Calculated properties

Within RPBE ΔSCF on r²SCAN+rVV10 geometries, a surface Ti atom (bonded to 5 N, and to Cl of the adsorbate; level with the adsorbate-free surface's top heavy atom; one of 4 alike) beside intact adsorbed WCl5 on bare TiN(100) (coverage 0.86 per nm²) (remark: its lab check passed, but had no case like this; its calibration, in a metal, may not carry over) is found to have a core-level Ti 2p3/2 binding energy (from the Fermi level, calibrated to one measured line) of 454.81 eV.
Within r²SCAN ΔSCF on r²SCAN+rVV10 geometries, a surface Ti atom (bonded to 5 O, and to O of the adsorbate; 0.6 Å below the adsorbate-free surface's top heavy atom) beside intact adsorbed AlMe2(OiPr) on clean anatase TiO₂(101) (coverage 0.86 per nm²) (remark: its lab check passed, but had no case like this; its calibration, in a metal, may not carry over; less sure, as electrons probably drifted into a level that the hole pulls down; less sure for a transition metal in a compound) is found to have a core-level Ti 2p3/2 binding energy (from the vacuum level of the adsorbate-free surface, calibrated to one measured line) of 463.35 eV.
Within PBEsol ΔSCF on r²SCAN+rVV10 geometries, a surface Ti atom (bonded to 8 Si, and to C of the adsorbate; 0.1 Å below the adsorbate-free surface's top heavy atom) beside intact adsorbed CH2 on pristine (001) facet of C54-type TiSi₂ (coverage 0.64 per nm²) (remark: its lab check passed, but had no case like this; the thin slab distorts; the surface is metastable, as it has a lower form; its calibration, in a metal, may not carry over) is found to have a core-level Ti 2p3/2 binding energy (from the Fermi level, calibrated to one measured line) of 453.69 eV.
Within PBEsol ΔSCF on r²SCAN+rVV10 geometries, a surface Ti atom (bonded to 9 Ti, and to N of the adsorbate; level with the adsorbate-free surface's top heavy atom; one of 2 alike) beside the adsorbed product of the step NH3 → NH2* + H* (NH3 dissociates at a bond to H) on bare Ti(0001) surface (coverage 0.84 per nm²) (remark: its lab check passed, but had no case like this; the product may have lower forms) is found to have a core-level Ti 2p3/2 binding energy (from the Fermi level, calibrated to one measured line) of 453.76 eV and a core-level Ti 2p3/2 binding-energy shift (relative to the substrate's own line) of 0.03 eV.